Calculated properties

ωB97M-V//ωB97X-D3(BJ) predicts that the reaction MoO₂FCl(g) + e⁻ → MoOFCl(g) + O⁻(g) (remark: not checked against measurements; unsure, as CCSD(T) disagrees) has a thermochemical threshold energy at 0 K of 4.42 eV.
RPBE predicts that V_O near the interface of m-HfO₂ (001) over amorphous SiO₂ (6.0 Å into the amorphous SiO2 from interface 1, total charge 0, reaction: Si-Si + H2 → Si-H + H-Si) (remark: one path at one site in one model; an end point may not be fully relaxed; not checked against measurements) has a reverse barrier of 2.39 eV.
r²SCAN predicts that an ordered alloy with Y on 1 of 6 Al sites in AlN (P63mc) (wurtzite structure, neutral Al5YN6 cell of symmetry P31m, in tension along [0001], other stresses relaxed) has a strain energy (at 14.3% tensile strain) of 189.6 meV/atom, a strain energy (at 15% tensile strain) of 204.4 meV/atom, a strain energy (at 15.6% tensile strain) of 218.1 meV/atom and a strain energy (at 16.2% tensile strain) of 231.3 meV/atom.
r2SCAN+rVV10 gives the reaction Si-C + HBr → Si-Br + H-C of one molecule with one Si-C bond in amorphous SiBCN with 8% H (modelled as Si28B24N54C8H10) (at one 1.96 Å bond picked as typical, with the attacked Si bonded to 3 N and 1 C, and the leaving C to 1 B and 3 Si at angles of 80°, 108° and 134° to the bond, before the molecule comes) (remark: the glass is a bond-switching model) a Bader charge of the attacked Si of 2.97 e and a Bader charge of the leaving C of -2.66 e.
r2SCAN+rVV10//rev-vdW-DF2 gives RuF* → Ru* + F* on Si-precovered Ru(0001) (15.7 Si/nm²) (slab cell with a surface area of 1.02 nm²) (remark: this method puts whole depositions too far uphill; the layer is metastable) a reaction energy (each species adsorbed separately) of -0.25 eV.
HSE gives the As_Si defect in β-Si₃N₄ (charge 0, spin 1/2, about Cs symmetry, nucleus: N with 3 Si at 1.72 to 1.74 Å, 4.52 Å from the atom with the most spin, mean of 2 alike) (remark: this charge is never the stable one) a net p spin on the atom (in its PAW sphere) of 0.005 electrons.
r2SCAN+rVV10 with HSE06 band edges predicts that the Pt_W defect in 2H-WSe₂ (remark: a charge may not be stable) has a lowest stable charge of -2 e.
harmonic transition-state theory on rev-vdW-DF2 predicts that the reaction Cu(hfac)2* → Cu(CF3C(O)CC(CF3)O)(hfac)* + H* on Al-terminated θ-CuAl2(001) precovered with 0.5 hfac per nm² (1.83 nm² cell, hfac: hexafluoroacetylacetonate) (remark: this method missed its lab check on clean surfaces' barriers; an adsorbed state may be short-lived; it may split as it lands; the surface itself rearranges; may be too fast, as any rise to the separated fragments isn't counted) has a log10 of the forward rate constant in s⁻¹ (200 °C) of -10.9, a log10 of the forward rate constant in s⁻¹ (300 °C) of -6.6 and a log10 of the forward rate constant in s⁻¹ (400 °C) of -3.6.
LAK with a full core hole on r2SCAN geometries predicts that an O atom (of a hydroxyl; neighbours Zn at 2.10 Å (which has 4 O), In at 2.25 Å (6 O), In at 2.32 Å (6 O); H at 0.973 Å; 0.97 Å from the defect) at interstitial H (charge +1; as a hydroxyl; nearest metals Zn at 2.3 Å, Zn at 2.5 Å, In at 2.5 Å, In at 2.7 Å and In at 2.9 Å) in amorphous InGaZnO_x (In/Ga/Zn molar ratio 5/1/6) (remark: such values missed their lab check; a learned potential made the glass) has a shift of the onset of the O K-edge absorption (relative to the same atom without the defect) of 1.89 eV and a shift of the centroid of the O K-edge absorption (relative to the same atom without the defect) of 0.93 eV.
r²SCAN predicts that amorphous InGaZnO₄ (quenching rate = 270 K/ps) with one O atom replaced by Cl (charge -1, as a chloride ion, with two electrons trapped near it, with Cl bonded to Ga at 2.50 Å, In at 2.50 Å) (remark: a learned potential made the glass; in a larger cell the conduction band may take its electrons) has a highest harmonic wavenumber of the defect's atoms, with the host held of 265 cm-1 and a Bader charge of that Cl of -0.65 e.
RPBE//rev-vdW-DF2 predicts that the (311) surface of cubic NiSi₂ (Fm3̄m, cubic) (outer planes as cut: Ni/Si/Si/Ni at depths of 0.0/0.4/1.2/1.6 Å) (remark: not checked against measurements) has a surface energy (at mid-range chemical potentials) of 1.40 J/m2.
TASK on r2SCAN geometries predicts that heavily niobium-doped In₂O₃ (Ia-3) with 6.25% indium-site substitution (1.9×10²¹ cm⁻³) (neutral dopant in a periodic supercell, site coordinated by 6 O, undoped r2SCAN lattice parameters, site symmetry 2, without SOC) (remark: not checked against measurements; another form is close in energy, and other methods may prefer it) has a magnetic moment per dopant of 1.05 μB, a magnetic moment on Nb of 0.81 μB and a magnetic moment on Nb's neighbors of -0.08 μB.
PBEsol + Boltzmann transport with electron-phonon scattering gives ScPd (Pm-3m) (remark: the same calculation in r2SCAN missed its lab check) a phonon-limited resistivity at 295 K of 11.6 μΩ cm and an electron mean free path at 295 K, as ρλ over the phonon-limited resistivity of 6.57 nm.
transition-state theory on rev-vdW-DF2//r2SCAN+rVV10 predicts that the reaction aniline → C6H6N* + H* (by C-H scission, on the surface's metal atoms) on bare tetragonal W2N(001), of the β-Mo2N type (in-plane cell area 1.46 nm², pressure of the gas 10 Pa) (remark: this method missed its lab check on sticking probabilities; assumes that the H is carried off; its electronic state is in doubt; the slab has a lower form) has a log10 of the net rate per site in s⁻¹, ignoring competing reactions (150 °C) of 4.4, a log10 of the net rate per site in s⁻¹, ignoring competing reactions (250 °C) of 4.4, a log10 of the net rate per site in s⁻¹, ignoring competing reactions (350 °C) of 4.3 and a log10 of the net rate per site in s⁻¹, ignoring competing reactions (450 °C) of 4.3.
r2SCAN+rVV10 predicts that the etch step (*O)Si(OH)3 + H2O(g) → *OH + Si(OH)4(g) (H2O breaking the last Si-O back bond, with a neighbouring group of the surface as the proton's relay; once the site has reacted with 1 H2O) on amorphous SiO2 with 4.1 OH per nm² (at a site where one Si atom starts bonded to O at 1.61, O at 1.62, O at 1.63, O at 1.64 Å, 1.45 nm² cell) (remark: one patch of a glass that a learned potential made; one site of one small amorphous model; the surface is metastable, as it has a lower form) has a length of the new O-H bond in the product (shorter of two) of 0.96 Å and a length of the new O-H bond in the product (longer of two) of 0.97 Å.
r2SCAN with HSE06 band edges gives interstitial Cl in diamond-cubic Ge (Fd-3m) (in the growth that favours it most, with chemical potentials relative to the elements of -1.37 eV for Cl) (remark: an unsure finite-size correction; a lower state may be missing; not checked against measurements) a formation energy with Fermi level at valence band top (charge +1) of 2.89 eV and a formation energy with Fermi level in mid gap of 3.27 eV.
r2SCAN ΔSCF on r2SCAN+rVV10 geometries predicts that a surface O atom (bonded to 2 Al, and to Ir of the adsorbate; accepting an H bond from O; 0.1 Å below the adsorbate-free surface's top heavy atom) beside the adsorbed product of the step O-H* + Ir(acac)3 → O-Ir(acac)2* + Hacac on hydroxylated α-Al₂O₃(0001) termination with 15.3 μ-OH/nm² (at a coverage of 0.73/nm²) (remark: its lab check passed, but had no case like this; the product may have lower forms) has a core-level O 1s binding energy (from the vacuum level of the adsorbate-free surface, calibrated to one measured line) of 533.45 eV, a core-level O 1s binding-energy shift (relative to the substrate's own line) of -0.79 eV, an initial-state part of the O 1s shift (relative to the substrate's own line) of -0.42 eV and a final-state (screening) part of the O 1s shift (relative to the substrate's own line) of -0.37 eV.
GGA-PBEsol gives antisite mixing between the sublattices of orthorhombic HfSi₂ (Cmcm, orthorhombic) (long-range order parameter S = 0.76, with 1 fully ordered and 0 fully disordered) (remark: the lattice partly rebuilt itself on relaxing) a root-mean-square displacement of the atoms from their lattice sites of 0.39 Å and a largest principal strain against the perfect crystal at equal volume (in any cell, uncertain by up to 2 points) of 2.9 %.
PBEsol ΔSCF on r2SCAN geometries predicts that a vacancy of Ge next to interstitial H in alpha-quartz GeO2 (P3121) (charge -1, atom: O with 1 Ge at 1.68 Å, 1.6 Å from the defect) (remark: such values missed their lab check) has a core-level O 1s binding-energy shift (relative to the perfect crystal) of -3.10 eV.
ωB97M-V//ωB97X-D3(BJ) predicts that F⁺ fragment ion production via e⁻ + CH₂FCHF₂ → CH₂FCHF + F⁺ + 2e⁻ in the gas phase (parent molecule: 1,1,2-trifluoroethane) has a thermochemical threshold energy at 0 K of 22.49 eV.
r²SCAN gives GaN (P63mc) (wurtzite structure, in compression along [0001], other stresses relaxed) a strain energy (at 0.8% compressive strain) of 0.9 meV/atom, a strain energy (at 2% compressive strain) of 5.2 meV/atom, a strain energy (at 4% compressive strain) of 20.7 meV/atom, a strain energy (at 6% compressive strain) of 46.2 meV/atom, a strain energy (at 8% compressive strain) of 81.0 meV/atom and a strain energy (at 10% compressive strain) of 123.7 meV/atom.
HSE gives N on O's site next to interstitial H in monoclinic HfO2 (P21/c) (on the O site with 4 Hf neighbours at a mean 2.20 Å, net spin 1 μB at charge -1 and 0 μB at charge -2, in a metastable form at charge -1) (remark: one charge is never the lowest (negative U); the pair isn't bound at some charges; such barriers missed their lab check, and real ones can be far lower) a classical capture barrier from the configuration-coordinate curves (electron capture at charge -1) of 0.13 eV and a Marcus capture barrier (electron capture at charge -1) of 0.15 eV.
RPBE on r2SCAN geometries gives W-site Cu in amorphous WSi₂ (mean value over the sites sampled) (remark: not checked against measurements; a learned potential made the glass; sites were chosen for an easy hop of the host's atom) a barrier to hop into a neighbouring W vacancy of 0.66 eV.
HSE06 on r2SCAN geometries predicts that an O atom (bonded to 1 Ga and 3 Zn; 3.86 Å from the defect) at an O vacancy holding two H (charge +2; as one H on metal and a hydroxyl; the missing O was bonded to 2 Ga and 1 Zn; nearest metals Ga at 1.8 Å, Ga at 1.9 Å, Zn at 2.3 Å, Zn at 2.7 Å and Zn at 3.6 Å) in amorphous GaZnO_x (Ga/Zn = 1/2) (remark: such values missed their lab check; a learned potential made the glass) has a quadrupole coupling C_Q of ¹⁷O of 3.69 MHz.